{"formula": "AgIn₃P₂Te₂", "sg": "P4̄m2", "case": "Te_{P}", "xc": "HSE", "charge-state transition level (+1/0) referenced to the VBM [eV]": 0.72, "charge-state transition level (+1/0) under the CBM [eV]": 0.00}
{"formula": "monoclinic ZrO₂", "sg": "P2₁/c", "case": "S_{O}, 4e (0.43, 0.17, 0.66)", "xc": "r²SCAN with HSE06 band edges", "remark": "further charges may be stable", "charge-state transition level (+4/+2) referenced to the VBM [eV]": 1.50, "charge-state transition level (+4/+2) under the CBM [eV]": 3.70, "charge-state transition level (+2/0) referenced to the VBM [eV]": 1.98, "charge-state transition level (+2/0) under the CBM [eV]": 3.22, "charge-state transition level (0/-2) referenced to the VBM [eV]": 5.13, "charge-state transition level (0/-2) under the CBM [eV]": 0.07}
{"formula": "Ba₃(BO₃)As", "sg": "P6₃/mmc", "case": "As_{O}", "xc": "HSE", "remark": "further charges may be stable", "charge-state transition level (+2/+1) referenced to the VBM [eV]": 0.04, "charge-state transition level (+2/+1) under the CBM [eV]": 2.26, "charge-state transition level (+1/-1) referenced to the VBM [eV]": 0.96, "charge-state transition level (+1/-1) under the CBM [eV]": 1.34}
{"formula": "ScGa7N8", "sg": "Cm", "case": "C on N's site, site 2a at 0.69 0 0.0", "xc": "r²SCAN with HSE06 band edges", "remark": "further charges may be stable", "charge-state transition level (0/-1) referenced to the VBM [eV]": 1.12, "charge-state transition level (0/-1) under the CBM [eV]": 2.26}
{"formula": "Cs₃LiTi₇O₁₆", "sg": "P1", "case": "F_{O}, 1a position with (x, y, z) = (0.15, 0.44, 0.23)", "xc": "r²SCAN with HSE06 band edges", "remark": "further charges may be stable; Its formation energy is below zero at every Fermi level, so either the crystal takes up this defect in bulk, or a competing phase that would limit it isn't listed", "charge-state transition level (+1/0) referenced to the VBM [eV]": 3.68, "charge-state transition level (+1/0) under the CBM [eV]": 0.88}
{"formula": "K₂Au₂SnS₄", "sg": "P1̄", "case": "Sb_{Sn}", "xc": "HSE", "charge-state transition level (+1/0) referenced to the VBM [eV]": 1.67, "charge-state transition level (+1/0) under the CBM [eV]": 0.99, "charge-state transition level (0/-1) referenced to the VBM [eV]": 1.86, "charge-state transition level (0/-1) under the CBM [eV]": 0.81}
{"formula": "Si₂(CN₂)N₂", "sg": "Aea2", "case": "Sn_{C}", "xc": "r²SCAN with HSE06 band edges", "remark": "further charges may be stable", "charge-state transition level (+1/0) referenced to the VBM [eV]": 0.92, "charge-state transition level (+1/0) under the CBM [eV]": 4.85, "charge-state transition level (0/-1) referenced to the VBM [eV]": 2.75, "charge-state transition level (0/-1) under the CBM [eV]": 3.02, "charge-state transition level (-1/-2) referenced to the VBM [eV]": 3.68, "charge-state transition level (-1/-2) under the CBM [eV]": 2.10}
{"formula": "AgGaGeS₄", "sg": "I4̄", "case": "Ga_{Ge}", "xc": "r²SCAN with HSE06 band edges", "remark": "further charges may be stable", "charge-state transition level (0/-1) referenced to the VBM [eV]": 0.63, "charge-state transition level (0/-1) under the CBM [eV]": 2.44}